Calculated properties

At the DFT-HSE06 level, a slab model of the (311) surface of AuAl2 (about 13 Å thick, with tin in place of the outermost aluminum) shows a density of states within about 0.2 eV of the Fermi level of 0.322 states/eV per atom.
At the DD-r²SCANH level, substitutional molybdenum on the germanium site (Mo_Ge) (site 2 of 3) in triclinic CaGe2O5 (substitution level 1/12) shows a calculated widest gap near the Fermi level of 3.908 eV, a calculated gap between filled and empty levels of 3.908 eV, a net spin moment of the cell of 2 μB and a largest spin moment on one atom of 1.233 μB.